Simulation summary

hexagonal ZrO (P-62m, #189), under biaxial strain of +1% in the (0001) plane by TPSS → calculated energy band gap 0.00 eV
Ta2VSiC4 (P3m1) by r2SCAN meta-GGA → ρ 8.185 g/cm^3, mean distance to the closest neighbouring atom 1.979 Å, a-axis length 3.244 Å, unit-cell parameter c 10.88 Å, average distance from the V site to its 4 nearest neighbors 1.975 Å